First-principles data

tetragonal NbFr2SeCl5 (I4mm) was studied in r2SCAN+D3(BJ)-ATM, where its calculated band gap equals 1.9 eV.